hybrid DFT (HSE06) run on Si dangling-bond site backed by three N and substituted with B, near the interface of Si₃N₄ on the polar orientations of Al₀.₂₅Ga₀.₇₅N, 5.1 Å into the amorphous Si3N4 from interface 2, the N face, (000-1), of Al0.25Ga0.75N against Si3N4 (remark: one site in one model) finished: net spin polarization N↑ − N↓ in charge state 0 = 0.00 Bohr magnetons, shortest interatomic distance from the B atom to a bonded neighbour, N, charge state 0 = 1.426 Å, q_IAO(B), charge state 0 = 0.40 e
hybrid DFT (HSE06) run on V_As–H pair near the Al₂O₃/In₀.₅Ga₀.₅As(001) heterointerface, cation-terminated substrate, 4.9 Å into the In0.5Ga0.5As from interface 1, the upper cation-terminated (001) face of In0.5Ga0.5As against Al2O3 (remark: one site in one model) finished: net spin polarization N↑ − N↓ in charge state +1 = 1 Bohr magnetons, shortest interatomic distance from the H atom to a bonded neighbour, Ga, charge state +1 = 1.593 Å, q_IAO(H), charge state +1 = -0.12 e, largest atomic Hirshfeld spin population, on In, charge state +1 = 0.32 Bohr magnetons
hybrid DFT (HSE06) run on V_O+F near the interface of the Al-doped HfO₂/SiO₂ stack on Si(001), 0.5 Å into the amorphous SiO2 from interface 2, the first interface of SiO2 with HfO2 (remark: one site in one model; the passivant doesn't stay bonded at the defect) finished: net spin polarization N↑ − N↓ in charge state -1 = 0.00 Bohr magnetons, shortest interatomic distance from the F atom to a bonded neighbour, Al, charge state -1 = 1.881 Å, q_IAO(F), charge state -1 = -0.53 e
hybrid DFT (HSE06) run on a Ga dangling bond (backed by three N) with added F near the interface of Si3N4 on the polar faces of GaN, 0.6 Å into the GaN from interface 1, the Ga face, (0001), of GaN against Si3N4 (remark: one site in one model) finished: net spin polarization N↑ − N↓ in charge state 0 = 0.00 Bohr magnetons, shortest interatomic distance from the F atom to a bonded neighbour, Ga, charge state 0 = 1.817 Å, q_IAO(F), charge state 0 = -0.55 e
hybrid DFT (HSE06) run on interstitial O near the interface of amorphous HfO2 on amorphous InGaZn4O7, 2.4 Å into the amorphous HfO2 from interface 1, bonded to 3 Hf + 1 O at charge +2, bonded to 4 Hf at charge -2 (remark: one site in one model; the defect moves or rebonds away from this site) finished: net spin polarization N↑ − N↓ in charge state -2 = 0.00 Bohr magnetons, shortest interatomic distance from the O atom to a bonded neighbour, Hf, charge state -2 = 2.130 Å, q_IAO(O), charge state -2 = -0.81 e
hybrid DFT (HSE06) run on O-vacancy defect near the HfO₂(100) (orthorhombic)/SiO₂ (amorphous) interface, 5.9 Å into the amorphous SiO2 from interface 2, at a site bonded to 2 Si (remark: one site in one model) finished: net spin polarization N↑ − N↓ in charge state +1 = 1 Bohr magnetons, nearest Si–Si spacing across the vacancy for q = +1 = 2.94 Å, largest atomic Hirshfeld spin population, on Si, charge state +1 = 0.33 Bohr magnetons
hybrid DFT (HSE06) run on O vacancy in the interface region of nitrided SiO₂ on Si(001), 0.9 Å into the Si from interface 1, at a site bonded to 2 Si (remark: one site in one model) finished: net spin polarization N↑ − N↓ in charge state -2 = 0.00 Bohr magnetons, nearest Si–Si spacing across the vacancy for q = -2 = 4.19 Å
hybrid DFT (HSE06) run on F added to a threefold-coordinated C atom (bonded to three Si) near the 4H-SiC(112̄0)–SiO₂ interface, 0.9 Å into the 4H-SiC from interface 2 (remark: one site in one model) finished: net spin polarization N↑ − N↓ in charge state 0 = 0.00 Bohr magnetons, shortest interatomic distance from the F atom to a bonded neighbour, C, charge state 0 = 1.407 Å, q_IAO(F), charge state 0 = -0.30 e
hybrid DFT (HSE06) run on oxygen interstitial close to the amorphous Al₂O₃/amorphous In₃GaZn₂O₈ interface, 6.2 Å into the amorphous In3GaZn2O8 from interface 2, bonded to 1 In + 2 O at charge +2, bonded to 2 In + 1 Zn at charge -2 (remark: one site in one model) finished: net spin polarization N↑ − N↓ in charge state +2 = 0.00 Bohr magnetons, shortest interatomic distance from the O atom to a bonded neighbor, O, charge state +2 = 1.415 Å, q_IAO(O), charge state +2 = -0.02 e
hybrid DFT (HSE06) run on O vacancy with 2 N in place of 2 O beside it near the interface of orthorhombic Hf0.5Zr0.5O2(100) on amorphous Al2O3, 0.0 Å into the amorphous Al2O3 from interface 1 (remark: one site in one model; the defect moves or rebonds away from this site) finished: net spin polarization N↑ − N↓ in charge state -2 = 0.00 Bohr magnetons
hybrid DFT (HSE06) run on near-interface interstitial O atom in the Al₂O₃-on-GaN(0001) stack, 3.8 Å into the amorphous Al2O3 from interface 1, the Ga face, (0001), of GaN against Al2O3, bonded to 2 Al + 1 O at charge 0, bonded to 3 Al at charge -2 (remark: one site in one model) finished: net spin polarization N↑ − N↓ in charge state -1 = 1 Bohr magnetons, shortest interatomic distance from the O atom to a bonded neighbour, Al, charge state -1 = 1.841 Å, q_IAO(O), charge state -1 = -0.66 e, largest atomic Hirshfeld spin population, on O, charge state -1 = 0.51 Bohr magnetons
hybrid DFT (HSE06) run on interstitial H near the interface of HfO2 on Si(001), 0.1 Å into the amorphous HfO2 from interface 2, the lower (001) face of Si against HfO2, bonded to 2 Si at charge +1, bonded to 1 Si at charge -1 (remark: one site in one model) finished: net spin polarization N↑ − N↓ in charge state +1 = 0.00 Bohr magnetons, shortest interatomic distance from the H atom to a bonded neighbour, Si, charge state +1 = 1.598 Å, q_IAO(H), charge state +1 = -0.15 e
hybrid DFT (HSE06) run on O vacancy near the interface in Al₂O₃/SiO₂/Si(001), 1.4 Å into the amorphous SiO2 from interface 4, the lower (001) face of Si against SiO2, at a site bonded to 2 Si (remark: one site in one model) finished: net spin polarization N↑ − N↓ in charge state 0 = 0.00 Bohr magnetons, nearest Si–Si spacing across the vacancy for q = 0 = 2.73 Å
hybrid DFT (HSE06) run on F on the S sublattice in 2D Janus MoSSe (2H, free-standing monolayer) (remark: such sites, shapes and spins missed their lab check) finished: net spin magnetic moment (q = +1) = 0.0 Bohr magnetons, nearest-neighbour F–Mo distance in charge state +1 = 2.21 Å, atomic charge of F by Bader partitioning, total charge +1 = -0.73 e, net spin magnetic moment (q = 0) = 1 Bohr magnetons, nearest-neighbour F–Mo distance in charge state 0 = 2.14 Å, atomic charge of F by Bader partitioning, total charge 0 = -0.74 e
hybrid DFT (HSE06) run on N vacancy near the interface of a SiO₂ layer on the polar faces of Al₀.₂₅Ga₀.₇₅N, 3.9 Å into the Al0.25Ga0.75N from interface 1, the metal face, (0001), of Al0.25Ga0.75N against SiO2, at a site bonded to 2 Al + 2 Ga (remark: one site in one model) finished: net spin polarization N↑ − N↓ in charge state 0 = 1 Bohr magnetons, shortest Al-Ga distance across the vacancy in charge state 0 = 2.89 Å, largest atomic Hirshfeld spin population, on Ga, charge state 0 = 0.20 Bohr magnetons
hybrid DFT (HSE06) run on oxygen vacancy close to the interface between amorphous SiO₂ and (2̄01) β-Ga₂O₃, 3.7 Å into the β-Ga2O3 from interface 1, at a site bonded to 3 Ga (remark: one site in one model) finished: net spin polarization N↑ − N↓ in charge state 0 = 0.00 Bohr magnetons, nearest Ga–Ga spacing across the vacancy for q = 0 = 2.58 Å